DFT results

| Formula | System | Method | Remark | Minimum Mg–O bond length [Å] | Longest Mg–O bond length [Å] | Minimum Mg–F bond distance to the adsorbed species [Å] | Longest Mg–F(ads) bond length [Å] |
|---|---|---|---|---|---|---|---|
| clean MgO(100) | surface Mg atom (bonded to 4 O, and to 2 F of the adsorbate; level with the adsorbate-free surface's top heavy atom; one of 2 alike) beside reacted hexafluorobutadiene (split into C4F5 (on Mg and O) and F (on Mg)), adsorption density 0.71 nm⁻² | r2SCAN+rVV10 | other products may be lower | 2.01 | 2.14 | 2.11 | 2.24 |